Simulation summary

* monoclinic zirconium(IV) oxide (P2_1/c), F replacing O neighboring Ti replacing Zr, charge 0, spin 1/2, on the O site with 3 Zr at a mean 2.09 Å, about C1 symmetry, nucleus: F with 1 Ti at 2.14 Å and 2 Zr at 2.18 to 2.28 Å, part of the defect, 2.14 Å from the atom with the most spin: DD-PBE0 on HSE06 geometries ¹⁹F isotropic hyperfine interaction A_iso -7.70 MHz, anisotropic hf coupling A_aniso of ¹⁹F (A∥ = A_iso + 2A_aniso) 10.9 MHz, spin density integrated over the atom's Voronoi cell 0.014 electrons
* monoclinic hafnium(IV) oxide (P2_1/c), F replacing O neighboring Lu replacing Hf, charge -1, spin 1/2, on the O site with 3 Hf at a mean 2.08 Å, about C1 symmetry, nucleus: F with 2 Hf at 2.16 to 2.22 Å, 1 Lu at 2.23 Å and 1 O at 2.48 Å, part of the defect, 2.16 Å from the atom with the most spin: PBEsol on HSE06 geometries (remark: in a test radical the isotropic part was over 25% off the all-electron value) ¹⁹F isotropic hyperfine interaction A_iso 9.73 MHz, anisotropic hf coupling A_aniso of ¹⁹F (A∥ = A_iso + 2A_aniso) 5.84 MHz